DFT results

| Compound | Symmetry | Functional | Remark | ΔE_f [eV/atom] | expt. |
|---|---|---|---|---|---|
| SrYMg₄Co₂ | Amm2, No. 38 | HSE06 | doubtful: a missing or small moment may come from starting with too little spin, or none | 0.25 | - |
| HfSnPt₂S₈ | P2/m, No. 10 | PET-MAD-S 1.6 (machine-learned potential) | doubtful: it includes the strain energy of another functional's geometry | -0.78 | - |
| ZrNiSi | P-62m, No. 189 | PBEsol | - | -0.91 | - |
| PtNb2S6 | P1 | optB88-vdW | doubtful: it includes the strain energy of another functional's geometry | -1.01 | - |
| Cu3Ag3Sn2Sb2 | Pm | PBEsol | - | 0.06 | - |
| SrZrO₃ | Cmcm, No. 63 | PBEsol | - | -3.40 | SrZrO3 (Pnma): formation enthalpy -1778.2 kJ/mol (298 K) |
| PdPtNiTe₆ | P312, No. 149 | LDA | doubtful: it includes the strain energy of another functional's geometry | -0.36 | - |
| CO₂ | P4₂/mnm, No. 136 | rVV10 | - | -1.44 | - |
| MgMnFe₂N | P4/mmm, No. 123 | LAK | doubtful: it relaxed to a cell whose proportions differ from the given one's by over 8% | -0.04 | - |
| CaAgTeCl | R-3m, No. 166 | r2SCAN | doubtful: it includes the strain energy of another functional's geometry | -1.50 | - |
| BaLiP | P6₃/mmc, No. 194 | PET-OMat-S (machine-learned potential) | - | -0.93 | - |
| Mo4AlGeC2 | P-6m2 | SCAN | doubtful: it includes the strain energy of another functional's geometry | -0.11 | - |
| BaMn2Sn2 | I4/mmm | HSE06 | - | -0.46 | - |
| TaV₅C₄ | P4/m, No. 83 | SevenNet-l3i5 (machine-learned potential) | - | -0.29 | - |
| Ba4AsI5 | Immm | r2SCAN | - | -2.04 | - |
| AuCuSnTe₃ | P2₁/m, No. 11 | vdW-DF2 | doubtful: it includes the strain energy of another functional's geometry | 0.20 | - |
| ordered MgW₀.₅Mo₀.₅ | P4mm, No. 99 | BEEF-vdW | - | 0.28 | - |
| Ti₃RhCo₄Ir₄ | P2/m, No. 10 | PBEsol | - | -0.53 | - |
| YHfSb | P4/nmm | PBEsol | - | -0.80 | - |
| Co₄Ni₃Ga | I4/mmm, No. 139 | MACE-MPA-0 (machine-learned potential) | - | -0.05 | - |
| LaZnGe | P6₃/mmc, No. 194 | r2SCAN | - | -0.79 | - |
| Zr₂Ru₃IrSi₂Ge | Amm2, No. 38 | HSE06 | - | -0.89 | - |
| Co₂Pt₃ | C2/m, No. 12 | MACE-MPA-0 (machine-learned potential) | - | -0.07 | - |
| NaLiAgF₆ | P-31c, No. 163 | BLYP | doubtful: it includes the strain energy of another functional's geometry | -2.00 | - |
| YNi₂O₆ | P-31m, No. 162 | PBEsol | - | -1.48 | - |
| CaFeSn | P4/nmm, No. 129 | MS-PBEl | doubtful: it includes the strain energy of another functional's geometry | -0.18 | - |
| Ni₆AlSe₂ | I4mm, No. 107 | PET-OMat-S (machine-learned potential) | - | -0.33 | - |
| Au₂Ag₂In | C2/c, No. 15 | PET-OMat-S (machine-learned potential) | - | -0.13 | - |
| Y2S2Se | C2 | r2SCAN | - | -2.34 | - |
| MgAlSc₈Cd₂Zn₄ | P2/m, No. 10 | PBEsol | - | -0.32 | - |
| AgCu2Al4 | Cmmm | HSE06 | doubtful: it includes the strain energy of another functional's geometry | -0.06 | - |
| YNaSn₂S₄ | P2/m, No. 10 | LAK | doubtful: it includes the strain energy of another functional's geometry | -1.20 | - |